Computed values

According to PET-OMat-S (machine-learned potential), MnFe2Ni3 [Pmmm] (-0.75% biaxial strain in the (100) plane) has a ΔE vs. the undeformed cell of 1.285 meV atom⁻¹ and an average in-plane normal stress (+ tensile, − compressive) of -2.481 GPa. According to PET-MAD-S 1.6+D3(BJ) (machine-learned potential), SnGeSi<sub>8</sub>C<sub>10</sub> [Pm] (sheared by +3.6% between the [001] and [010] axes) has a ΔE vs. the undeformed cell of 5.896 meV atom⁻¹ and a τ of 4.815 GPa. At the MACE-MPA-0 (machine-learned potential) level, Rh2O3(III)-type In<sub>2</sub>O<sub>3</sub> (sheared by +0.75% between the [100] and [001] axes) shows a ΔE vs. the undeformed cell of 0.161 meV atom⁻¹ and a τ of 0.529 GPa. At the EAM (force field) level, FeCoPdNi [Pmmm] (uniaxial strain ε = -1.5% along [010]) shows a ΔE vs. the undeformed cell of 0.601 meV atom⁻¹ and a uniaxial normal stress (compression negative) of -0.979 GPa. At the PET-OMAD-S+D3(BJ) (machine-learned potential) level, defect chalcopyrite CdGa2Te4 [I-4] (+1% biaxial strain in the (100) plane) shows a ΔE vs. the undeformed cell of 1.002 meV atom⁻¹ and an average in-plane normal stress (+ tensile, − compressive) of 0.527 GPa. According to PET-OMAD-S (machine-learned potential), GaAl3 [C2/m] (+3% biaxial strain in the (001) plane) has a ΔE vs. the undeformed cell of 8.420 meV atom⁻¹ and an average in-plane normal stress (+ tensile, − compressive) of 2.516 GPa. According to r2SCAN meta-GGA, MgZn<sub>3</sub>O<sub>4</sub> [P3m1] ((11-20) biaxial strain, ε = +2.4%) has a ΔE vs. the undeformed cell of 8.415 meV atom⁻¹ and an average in-plane normal stress (+ tensile, − compressive) of 4.873 GPa. At the DFT (PBEsol) level, TaNbO<sub>5</sub> [Pm] ((001) biaxial strain, ε = +1%) shows a ΔE vs. the undeformed cell of 3.641 meV atom⁻¹ and an average in-plane normal stress (+ tensile, − compressive) of 4.573 GPa. At the DFT (PBEsol) level, tetragonal KNbO<sub>3</sub> (uniaxial strain ε = +1.6% along [100]) shows a ΔE vs. the undeformed cell of 3.213 meV atom⁻¹ and a uniaxial normal stress (compression negative) of 5.206 GPa. According to DFT (PBE), In6AlSb7 [R3] (-3.6% biaxial strain in the (0001) plane, other dimensions held) has a ΔE vs. the undeformed cell of 29.64 meV atom⁻¹ and an average in-plane normal stress (+ tensile, − compressive) of -4.031 GPa. At the SevenNet-0 (machine-learned potential) level, KRuO4 [I41/a] (+4.5% biaxial strain in the (110) plane) shows a ΔE vs. the undeformed cell of 5.585 meV atom⁻¹ and an average in-plane normal stress (+ tensile, − compressive) of 0.953 GPa. At the DFT (PBEsol) level, LuAgV<sub>4</sub>O<sub>12</sub> [P-1] ((001) biaxial strain, ε = +0.5%) shows a ΔE vs. the undeformed cell of 0.207 meV atom⁻¹ and an average in-plane normal stress (+ tensile, − compressive) of 0.449 GPa. According to rSCAN, B<sub>2</sub>NAs [P-4m2] ((110) biaxial strain, ε = -1%) has a ΔE vs. the undeformed cell of 3.086 meV atom⁻¹ and an average in-plane normal stress (+ tensile, − compressive) of -5.014 GPa. At the PET-OMAD-S (machine-learned potential) level, MgZnO<sub>2</sub> [R-3m] (uniaxial strain ε = -1% along [0001]) shows a ΔE vs. the undeformed cell of 0.844 meV atom⁻¹ and a uniaxial normal stress (compression negative) of -2.797 GPa. At the PET-MAD-S 1.6 (machine-learned potential) level, HfZr<sub>4</sub>Ti<sub>3</sub>Si<sub>8</sub> [Pm] ((001) biaxial strain, ε = +0.75%) shows a ΔE vs. the undeformed cell of 1.661 meV atom⁻¹ and an average in-plane normal stress (+ tensile, − compressive) of 2.121 GPa. At the EAM (force field) level, FeCo2Ni [P4/mmm] (+0.5% biaxial strain in the (100) plane) shows a ΔE vs. the undeformed cell of 0.127 meV atom⁻¹ and an average in-plane normal stress (+ tensile, − compressive) of 0.523 GPa.